Computed values

DFT-r2SCAN run on low-density amorphous InGaZnO4 (5.24 g/cm³), O atom (neighbours Zn at 1.81 Å (which has 3 O), Ga at 1.83 Å (4 O), In at 2.10 Å (4 O); 3.99 Å from the defect) at an O vacancy holding one H (charge +1; as H on metal; the missing O was bonded to 2 In and 1 Ga; nearest metals In at 2.0 Å, Ga at 2.0 Å, In at 2.1 Å, Ga at 3.0 Å and In at 3.5 Å) (remark: such values missed their lab check; a learned potential made the glass) finished: nuclear quadrupole coupling constant C_Q of ¹⁷O = 5.73 MHz, EFG asymmetry parameter η = 0.11